DFT results

- Ni2O7Sc2 (Fd-3m, #227): r²SCAN+U B/G 1.67, longitudinal speed of sound 9.12 km s⁻¹, speed of sound (transverse waves) 5.26 km s⁻¹, Debye sound velocity v_D 5.84 km s⁻¹, Θ_D 818 K, lower limit of lattice thermal conductivity 2.4 W/m·K
- YRh2PdGa4 (R-3m): r2SCAN unscreened Drude plasma frequency ħω_p 4.59 eV, minimum principal-axis bare plasma energy ħω_p,min 2.79 eV, lowest bulk plasmon energy 16.94 eV, −Re(ε)/Im(ε) at a wavelength of 633 nm 0.23, opaque-surface solar absorptance α_sol 40 %, fraction of daylight transmitted by a 10-nm-thick film 35 %